First-principles data

[DFT-HSE06] ZnSiSb2 (space group I-42d): theoretical band gap Eg = 1.17 eV
[DFT-HSE06] wurtz-stannite Ag2CdGeS4: theoretical band gap Eg = 1.76 eV; vs measured: Ag2CdGeS4 (orthorhombic): band gap = 2.32 eV